## V2SiO5 (Fddd), temperature: 600
HSE results
remark: without scattering by spins
BTE-calculated κ_latt in the direction of easiest heat flow at 600 K (DFT-HSE06): 9.32 W/(m K)
average isotopically pure lattice thermal conductivity at 600 K (BTE, HSE06): 7.62 W/(m K)
lattice contribution to the a-axis thermal conductivity at 600 K (HSE06 + BTE): 9.32 W/(m K)
HSE06-BTE κl ∥ b at 600 K: 9.19 W/(m K)
HSE06 lattice thermal conductivity κ_lat in the c direction at 600 K from the phonon Boltzmann equation: 4.33 W/(m K)